## HfFe2Pd9 (P-3m1)
DFT-PBEsol results
remark: not the ground state
bulk elastic modulus: 198 GPa

## CaInSnH (P3m1)
DFT-PBEsol results
bulk elastic modulus: 41 GPa

## MgSiO3 (R32)
rigid-ion Morse (force field) results
bulk elastic modulus: 215 GPa
measured: MgSiO3 (orthorhombic perovskite, Pnma): bulk modulus = 245 GPa (Brillouin spectroscopy)

## MgScGaO4 (Imma)
DFT-PBEsol results
bulk elastic modulus: 173 GPa

## ScSi2NbO8 (I-4m2)
DFT-PBEsol results
bulk elastic modulus: 224 GPa

## InGaAlN3 (P3m1)
PET-OMat-S (machine-learned potential) results
bulk elastic modulus: 152 GPa

## Ir2CdAl (P4/mmm)
DFT-HSE06 results
bulk elastic modulus: 206 GPa

## GaAl4BP6 (Cm)
GFN1-xTB (tight binding) results
bulk elastic modulus: 79 GPa

## Ga4PN2Sb (P-4m2)
MACE-MPA-0 (machine-learned potential) results
bulk elastic modulus: 68 GPa

## Y2CuAl (Fm-3m)
DFT-PBEsol results
bulk elastic modulus: 70 GPa

## MgIr2Sn2 (P-3m1)
PET-OMat-S (machine-learned potential) results
bulk elastic modulus: 118 GPa

## Sr2Pd3Ge (R-3m)
DFT-PBEsol results
bulk elastic modulus: 89 GPa

## ErRh2PtB (P4/mmm)
PET-OMat-S (machine-learned potential) results
bulk elastic modulus: 188 GPa

## K2TlGaSe6 (Cm)
DFT-PBEsol results
bulk elastic modulus: 20 GPa

## Rb2Na2STe (P4mm)
PET-OMat-S (machine-learned potential) results
bulk elastic modulus: 18 GPa

## NbIrPb (F-43m)
DFT-PBEsol results
bulk elastic modulus: 176 GPa